GGA-PBEsol run on NbCoAs (0 1 0) surface [No. 62], thickness t = 3.7 Å finished: surface energy = 2.03 J m⁻²
GGA-PBEsol run on Nb3N (1 0 0) surface [No. 62], thickness t = 13.7 Å finished: surface energy = 2.59 J m⁻²
GGA-PBEsol run on TaCrGe (10-10) surface [No. 189], thickness t = 5.8 Å finished: surface energy = 2.71 J m⁻²
MACE-MPA-0 (machine-learned potential) run on Al6PAs5 (1 0 0) surface [No. 5], thickness t = 17.9 Å finished: surface energy = 0.64 J m⁻²
rMS-RPBEl run on Ti3PdNi2 (1 0 1) surface [No. 123], thickness t = 10.8 Å (remark: doubtful: it includes the strain energy of another functional's geometry) finished: surface energy = 2.07 J m⁻²
HISS run on YbIn3 (1 1 1) surface [No. 221], thickness t = 13.2 Å (remark: doubtful: it includes the strain energy of another functional's geometry) finished: surface energy = 0.68 J m⁻²
GGA-PBEsol run on PtAuSn4 (1 0 1) surface [No. 123], thickness t = 3.8 Å finished: surface energy = 0.58 J m⁻²
PBEsol+D3(BJ) run on Cd5S3Se2 (1 0 0) surface [No. 44], thickness t = 8.4 Å (remark: doubtful: it includes the strain energy of another functional's geometry) finished: surface energy = 0.58 J m⁻²
r2SCAN meta-GGA run on ZrNbGa [P4/nmm], (100) surface, 7.6 Å film finished: surface energy = 2.20 J m⁻²
r²SCAN+rVV10 run on Zr3Ni2Si4 (0 1 0) surface [No. 12], thickness t = 7.8 Å finished: surface energy = 2.25 J m⁻²
r2SCAN meta-GGA run on TaMoFe4 (10-10) surface [No. 164], thickness t = 4.0 Å (remark: doubtful: it includes the strain energy of another functional's geometry) finished: surface energy = 2.75 J m⁻²
HSE06 hybrid DFT run on HfNiP (0 1 0) surface [No. 62], thickness t = 3.7 Å (remark: doubtful: it includes the strain energy of another functional's geometry) finished: surface energy = 2.14 J m⁻²
MACE-MPA-0 (machine-learned potential) run on Ti2Ni2AlBi [I-42d], (110) surface, 6.2 Å film finished: surface energy = 1.31 J m⁻²
MACE-MPA-0 (machine-learned potential) run on UIrSi3 (1 0 0) surface [No. 107], thickness t = 4.1 Å finished: surface energy = 1.40 J m⁻²
r2SCAN meta-GGA run on Sc3BiTe2 [I4/mmm], (110) surface, 11.7 Å film finished: surface energy = 0.34 J m⁻²
HSE06 hybrid DFT run on SrPtH4 (0 0 1) surface [No. 71], thickness t = 14.0 Å finished: surface energy = 0.22 J m⁻²
EAM (force field) run on FeCo2Al3 [P4/mmm], (101) surface, 5.4 Å film finished: surface energy = 1.38 J m⁻²
GGA-PBEsol run on VCoAs (0 0 1) surface [No. 62], thickness t = 10.3 Å finished: surface energy = 2.29 J m⁻²
HSE06 hybrid DFT run on CaNiO3 (11-20) surface [No. 167], thickness t = 8.0 Å (remark: doubtful: it includes the strain energy of another functional's geometry) finished: surface energy = 0.99 J m⁻²
r2SCAN meta-GGA run on Cu2AlBSe4 (1 0 0) surface [No. 82], thickness t = 10.8 Å finished: surface energy = 0.89 J m⁻²
r²SCAN+rVV10 run on Sc5Zn4Al (1 0 1) surface [No. 123], thickness t = 13.0 Å finished: surface energy = 1.83 J m⁻²
PET-OMAD-S (machine-learned potential) run on WSi3C4 (0 1 0) surface [No. 8], thickness t = 6.2 Å finished: surface energy = 2.23 J m⁻²
GGA-PBEsol run on CuSnSb2 (1 1 0) surface [No. 122], thickness t = 10.9 Å finished: surface energy = 0.56 J m⁻²
r²SCAN+SOC run on MgGa2Al2 (1 0 0) surface [No. 139], thickness t = 4.1 Å finished: surface energy = 0.83 J m⁻²
r2SCAN meta-GGA run on LaCu2P2 (1 0 0) surface [No. 129], thickness t = 8.4 Å finished: surface energy = 0.83 J m⁻²
HSE06 hybrid DFT run on Y5ZrN6 (0 1 0) surface [No. 12], thickness t = 15.3 Å (remark: doubtful: it includes the strain energy of another functional's geometry) finished: surface energy = 2.18 J m⁻²
HSE06 hybrid DFT run on CuInGa3 [P21/m], (010) surface, 7.8 Å film (remark: doubtful: it includes the strain energy of another functional's geometry) finished: surface energy = 0.67 J m⁻²
HSE06 hybrid DFT run on TiWO3 (1 0 0) surface [No. 12], thickness t = 10.4 Å (remark: doubtful: it includes the strain energy of another functional's geometry) finished: surface energy = 1.13 J m⁻²
WC run on Rh2Pt (1 0 0) surface [No. 139], thickness t = 4.1 Å (remark: doubtful: it includes the strain energy of another functional's geometry) finished: surface energy = 2.78 J m⁻²
WC run on TaNb4Mn5 [P4/mmm], (101) surface, 5.9 Å film (remark: doubtful: it includes the strain energy of another functional's geometry) finished: surface energy = 3.60 J m⁻²
r2SCAN meta-GGA run on Ti3Sn2N5 (1 0 0) surface [No. 12], thickness t = 10.0 Å (remark: doubtful: it includes the strain energy of another functional's geometry) finished: surface energy = -0.79 J m⁻²
r²SCAN+SOC run on YTlGeBr6 [P312], (11-20) surface, 7.2 Å film (remark: doubtful: it includes the strain energy of another functional's geometry) finished: surface energy = 0.14 J m⁻²